DFT results

intermetallic Sr$_{2}$Zn$_{2}$Al [No. 71] was studied in DFT-r2SCAN, where its V/N equals 26.4 Å³/atom.
Within DFT-r2SCAN, intermetallic SrCa$_{2}$Ir [No. 62] is found to have a V/N of 30.4 Å³/atom.